{"compound": "a free-standing (100) film of 6 cation layers cut from polar orthorhombic (Pca21) HfO2", "system": "polar axis c, 1×2 cell, bare, doped with 2 Sm for Hf and 1 O vacancy per 51 Å² cell, dopants in the outermost cation layer", "method": "one-shot HSE06 on r²SCAN+rVV10 orbitals and geometries", "remark": "not checked against measurements; the doped film is only metastable", "energy of solution of Sm from cubic bixbyite Sm2O3, releasing monoclinic HfO2 [eV per Sm]": 0.016}
{"compound": "isolated slab with 6 metal-atom layers built from bulk P42/nmc Hf0.5Zr0.5O2 in the (101) orientation", "system": "(hkl) relative to a 3.6 Å × 3.6 Å × 5.2 Å cell, planes alternately Hf and Zr, adsorbate-free, 2 Sm on Hf sites with 1 V_O per 45 Å² cell, dopants one cation layer below the surface", "method": "PBEsol on r²SCAN+rVV10 geometries", "remark": "not checked against measurements", "energy of solution of Sm from cubic bixbyite Sm2O3, releasing monoclinic HfO2 [eV per Sm]": -0.716, "change in vacuum-level discontinuity on dopant incorporation (surface near the dopants minus remote surface) [eV]": -1.15}